DFT results

Crystal	Case	Functional	Remark	ΔBE(O 1s) relative to the O mean in the defect-free film [eV]
amorphous indium gallium zinc oxide with an atomic ratio of In:Ga:Zn = 1:1:4	O atom (neighbours Zn at 1.97 Å (which has 3 O), Ga at 1.97 Å (5 O), Zn at 2.03 Å (4 O), In at 2.19 Å (6 O); 2.66 Å from the defect) at an O vacancy holding one H (charge -1; as H on metal; the missing O was bonded to 1 Ga and 2 Zn; nearest metals Zn at 1.6 Å, Zn at 1.7 Å, Zn at 2.1 Å, Zn at 2.2 Å and Zn at 3.3 Å)	HSE06 ΔSCF on r2SCAN geometries	not checked against measurements; a learned potential made the glass; it may ionize in a larger cell; metals trap two of the electrons, and in HSE06 such forms are almost never as stable as charge +1; includes a lasting rearrangement of the glass; without the cell's charged background, about 0.2 eV higher per unit of positive charge	-0.23